Simulation summary

1. non-crystalline SiO2 with 4.1 surface OH groups per square nanometer, (cyclopentadienyl)tris(dimethylamido)hafnium adsorbed, 1.45 nm² periodic slab, gas held at 10 Pa: transition-state theory on optB88-vdW//r2SCAN+rVV10 (remark: not checked against measurements; one patch of a glass that a learned potential made; the slab has a lower form) log10(equilibrium coverage) of the molecularly adsorbed species at 250 °C, as a fraction of sites and with reactions neglected -2.9
2. amorphous Si3N4 with 4.3 NH2 and 4.3 NH per nm², dicarbonyl(methylcyclopentadienyl)(nitrosyl)molybdenum adsorbed, 1.16 nm² cell, gas at 10 Pa: transition-state theory on ωB97M-V//r2SCAN+rVV10 (remark: not checked against measurements; one patch of a glass that a learned potential made; the slab has a lower form) log10(equilibrium coverage) of the molecularly adsorbed species at 250 °C, as a fraction of sites and with reactions neglected -5.6
3. bare W(110), octylphosphonic acid adsorbed, 1.48 nm² cell, gas at 10 Pa: transition-state theory on optB88-vdW//r2SCAN+rVV10 (remark: not checked against measurements; crowded by its periodic images) log10(equilibrium coverage) of the molecularly adsorbed species at 250 °C, as a fraction of sites and with reactions neglected 0.0